With r2SCAN+rVV10, we obtain for Ba5H2O2I4 (space group Ama2) a volumetric mass density of 5.05 g/cm^3, a decomposition energy ΔEd (compound minus competing phases) of 28 meV/atom and a cohesion energy of 4.18 eV per atom.
With r²SCAN, we obtain for BaIr2P2 (space group P3121, no. 152) an enthalpy of formation of -0.7 eV per atom.
Calculations on BeO (space group Pnnm, no. 58) with HSE yield a calculated direct gap Eg^dir of 9.41 eV. Measurements on BeO (P63mc) find a band gap of 10.5 eV (300 K, average over anisotropy).
With r2SCAN, of the electrons alone, at long wavelengths, we obtain for TlGaSe2 (space group I4/mcm) an optical birefringence of 0.172 and an index of refraction of 2.917. Measurements on TlGaSe2 (C2/c) find a refractive index of 2.9 (single crystal, at 633 nm, light polarisation listed as parallel, [001] acoustic wave).